Calculated properties

PdTi2Ge2 (P4/mbm, #127); DFT (r2SCAN); calculated band gap: 0.00 eV
Sc4AgZn5 (P4/mmm), (110) surface, 9.3 Å film; HSEsol; calculated band gap: 0.00 eV
InCdTiCl6 (P312, #149); hybrid DFT (HSE06); calculated band gap: 2.57 eV
BeO (F-43m), (110) surface, 10.8 Å film; hybrid DFT (HSE06); calculated band gap: 7.40 eV; vs measured: bulk BeO (P63mc): band gap = 10.5 eV